{"compound": "BiCuO2", "space_group": "P21/m", "system": "tin dopant on a bismuth site", "method": "r2SCAN+rVV10 with HSE06 band edges", "number of unpaired electrons (q = +1)": 0.00, "number of unpaired electrons (q = 0)": 1, "number of unpaired electrons (q = -1)": 0.00}
{"compound": "Ti8ON7", "space_group": "Fm-3m", "system": "(311) facet, terminated by ON3 over Ti and, on the other side, terminated by Ti over 3 Ti", "method": "DFT (r2SCAN)", "γ_avg [J m-2]": 2.57, "mean direction-averaged surface stress (tensile positive) [N/m]": 1.0}
{"compound": "strontium monoaluminate", "space_group": "P21", "system": "(100) facet, terminated by O over 2 O", "method": "DFT (r2SCAN)", "surface energy per unit area [J m-2]": 1.62}
{"compound": "Ca3Al2N4", "space_group": "C2/c", "system": "Ca vacancy, site 4e at 0 0.1 0.25, in the growth that favours it most", "method": "r2SCAN with HSE06 band edges", "defect formation energy at the valence band maximum (q = +2) [eV]": 3.67, "defect formation energy at the valence band maximum (q = -1) [eV]": 4.36, "defect formation energy at the valence band maximum (q = -2) [eV]": 5.14}
{"compound": "monoclinic zinc diarsenide", "system": "arsenic vacancy, Wyckoff 4e, x = 0.39, y = 0.58, z = 0.72", "method": "hybrid DFT (HSE06)", "remark": "further charges may be stable", "(1+/0) charge transition level above the VBM [eV]": 0.42, "(1+/0) charge transition level below the CBM [eV]": 0.49}
{"compound": "Cs2Al2As2O7", "space_group": "Imm2", "system": "(010) facet, terminated by a half layer of Cs2O over AlO, from the bulk band edges", "method": "hybrid DFT (HSE06)", "CBM depth below vacuum [eV]": 0.54}
{"compound": "Cd3BeS4", "space_group": "I-42m", "system": "sulfur diffusing interstitially, path: the easiest", "method": "r2SCAN on a learned potential's paths", "migration barrier [eV]": 0.46}
{"compound": "α-niobium subcarbide", "space_group": "Pnma", "system": "dilute magnesium dopant on a niobium site", "method": "DFT (r2SCAN)", "solution energy referenced to the solute chemical potential at saturation [eV]": 1.81, "solute misfit volume [Å³ per solute atom]": 0.5}
{"compound": "413 MAX phase AlTi4N3", "system": "neutral nitrogen vacancy, under N-rich growth conditions, 2a site at x = 0, y = 0, z = 0", "method": "DFT (r2SCAN)", "formation energy [eV]": 3.47}
{"compound": "orthorhombic trizirconium tetranitride", "system": "native zirconium interstitial", "method": "hybrid DFT (HSE06)", "(4+/3+) charge transition level above the VBM [eV]": 1.49, "(4+/3+) charge transition level below the CBM [eV]": 0.49}
{"compound": "ZnBeTe2", "space_group": "I-42d", "method": "r2SCAN+rVV10", "formation energy per atom [eV atom⁻¹]": -0.49}
{"compound": "RhSbS3", "space_group": "Pnma", "system": "rhodium vacancy, defect formation energy minimized over growth conditions", "method": "r2SCAN with HSE06 band edges", "remark": "further charges may be stable", "defect formation energy at the valence band maximum (q = +1) [eV]": 1.92, "defect formation energy at the valence band maximum (q = 0) [eV]": 2.10, "defect formation energy at the valence band maximum (q = -1) [eV]": 2.32, "defect formation energy at the valence band maximum (q = -2) [eV]": 3.13, "defect formation energy at the valence band maximum (q = -3) [eV]": 3.25}